Simulation summary

| crystal | symmetry | theory | density of states at the Fermi level [states/eV per atom] |
|---|---|---|---|
| orthorhombic PtRu₂GaAl₂ | Cmmm | LDA | 0.222 |